DFT results

* CoIO6Rb (P312), neutral native O interstitial (O(i)), 27-atom simulation cell: PBEsol electronic density of states near the Fermi level (within about 0.4 eV) 0.365 states/eV per atom, spin polarization P close to the Fermi level -58.96 %, total magnetization of the cell 3 μB, largest atomic spin magnetic moment 0.644 μB
* barium copper oxide (Ba2CuO3) (Immm), Co atom occupying a Cu lattice site (CoCu), substituted fraction x = 1/5: HSE06 electronic density of states near the Fermi level (within about 0.4 eV) 0.075 states/eV per atom, spin polarization P close to the Fermi level 100 %, total magnetization of the cell 3 μB, largest atomic spin magnetic moment 1.879 μB
* L12 PdCu3 (Pm-3m): r2SCAN electronic density of states near the Fermi level (within about 0.4 eV) 0.351 states/eV per atom
* intermetallic Hf2Fe3Sn (P63/mmc), neutral antisite Fe on the Sn sublattice (FeSn), 36-atom simulation cell: r2SCAN+rVV10 electronic density of states near the Fermi level (within about 0.4 eV) 0.551 states/eV per atom, spin polarization P close to the Fermi level -9.90 %, total magnetization of the cell 32.32 μB, largest atomic spin magnetic moment 2.706 μB
* intermetallic Pd6Au5Al (Immm), neutral Au vacancy (VAu) (site 2 of 3), 24-atom simulation cell: r2SCAN+SOC electronic density of states near the Fermi level (within about 0.4 eV) 0.431 states/eV per atom
* Ti4PdCu (P2/m): OFR2 electronic density of states near the Fermi level (within about 0.4 eV) 0.728 states/eV per atom
* barium indium phosphide (BaInP) (Pnma): r2SCAN electronic density of states near the Fermi level (within about 0.4 eV) 0.177 states/eV per atom
* Ir2Co2PtAl5 (C2/m), neutral Pt-on-Ir antisite, 30-atom cell: PBEsol (remark: doubtful: it relaxed to a cell whose proportions differ from the given one's by over 8%) electronic density of states near the Fermi level (within about 0.4 eV) 0.371 states/eV per atom